Computed values

Calculations on a vacant O site complexed with a F atom occupying an O lattice site in A-lanthana (charge -1, spin 1, on the O site with 6 La at a mean 2.73 Å and the O site with 4 La at a mean 2.39 Å, about Cs symmetry, nucleus: La with 6 O at 2.31 to 2.75 Å and 1 F at 2.93 Å, 3.71 Å from the atom with the most spin) with PBEsol on HSE06 geometries (remark: hardly checked against measurements for such a metal; the orbital term is left out, and may be large; the isotropic part lacks core polarization) yield an isotropic HFCC for lanthanum-139 of 64.9 MHz and an axial component T of the ¹³⁹La A-tensor (A∥ = a_iso + 2T) of 7.48 MHz.